B20 ruthenium monosilicide, Mn substituting for Si, 1-in-16 replacement
functional: r²SCAN
a-axis length: 4.712 angstrom
avg. dopant–NN distance (13 neighbors): 2.707 angstrom
per-atom volume change ΔV/V0: 0.237 %

Al₅AgCo₄ in P4/mmm, tetragonal
functional: GGA-PBEsol
a-axis length: 2.815 angstrom
lattice parameter c: 15.38 angstrom

In3Se2S in P3m1
functional: r2SCAN+D3(BJ)
a-axis length: 3.975 angstrom
lattice parameter c: 24.93 angstrom

Hf₂PbBaO₆ in Pmm2, orthorhombic, N substituting for O (site 4 of 4), 4.17% N doping
functional: r²SCAN
a-axis length: 4.153 angstrom
unit-cell parameter b: 8.350 angstrom
lattice parameter c: 4.153 angstrom
avg. dopant–NN distance (2 neighbors): 2.165 angstrom
per-atom volume change ΔV/V0: 0.648 %

Sn₂GeTe₄ in P1̄, triclinic, Sb substituting for Sn, 1-in-10 replacement
functional: r²SCAN
a-axis length: 4.190 angstrom
unit-cell parameter b: 7.381 angstrom
lattice parameter c: 8.296 angstrom
avg. dopant–NN distance (6 neighbors): 3.077 angstrom
per-atom volume change ΔV/V0: 0.343 %

FeMn₃S₆ in R3̄, rhombohedral
functional: r²SCAN
a-axis length: 6.062 angstrom
lattice parameter c: 16.71 angstrom

Mg3V2O8 in Cmce, Na substituting for Mg (site 2 of 2), 1 in 6
functional: r²SCAN
a-axis length: 6.126 angstrom
unit-cell parameter b: 11.50 angstrom
lattice parameter c: 8.389 angstrom
avg. dopant–NN distance (6 neighbors): 2.274 angstrom
per-atom volume change ΔV/V0: 3.336 %

Al₃Ga₄As₇ in P1, triclinic, Ge substituting for Ga (site 2 of 2), 1-in-8 replacement
functional: GGA-PBEsol
a-axis length: 5.708 angstrom
unit-cell parameter b: 6.977 angstrom
lattice parameter c: 9.035 angstrom
avg. dopant–NN distance (4 neighbors): 2.508 angstrom
per-atom volume change ΔV/V0: 1.152 %

Cd₃Pb₄S₃Se₄ in Cm, monoclinic
functional: GGA-PBEsol
a-axis length: 12.91 angstrom
unit-cell parameter b: 5.897 angstrom
lattice parameter c: 9.222 angstrom
ρ_calc: 7.563 g/cm^3
nearest-neighbor distance averaged over all atoms: 2.764 angstrom
β angle of the conventional unit cell: 99.31 °

TlCuBiCl6 in C2
functional: HSE
a-axis length: 7.086 angstrom
unit-cell parameter b: 11.51 angstrom
lattice parameter c: 7.112 angstrom
ρ_calc: 3.964 g/cm^3
nearest-neighbor distance averaged over all atoms: 2.499 angstrom
β angle of the conventional unit cell: 94.86 °

Hf3Ta2NbC6 in P-3m1
functional: r²SCAN
a-axis length: 3.211 angstrom
lattice parameter c: 15.79 angstrom

Al₂GaInN₄ in P3m1, trigonal
functional: r²SCAN
a-axis length: 3.223 angstrom
lattice parameter c: 21.12 angstrom